Simulation summary

compound  case  theory  remark  core-level Si 2p3/2 binding energy (from the vacuum level of the adsorbate-free surface, calibrated to one measured line) [eV]  core-level Si 2p3/2 binding-energy shift (relative to the substrate's own line) [eV]
clean Si(100)-p(2×2) with buckled dimers  surface Si atom (bonded to 3 Si, and to Ga of the adsorbate; 0.2 Å below the adsorbate-free surface's top heavy atom) beside reacted GaMe3 (split into C2H6Ga (on Si) and CH3 (on Si)), coverage 0.85 per nm²  PBEsol ΔSCF on r2SCAN+rVV10 geometries  its lab check passed, but had no case like this; other products may be lower  104.29  -0.05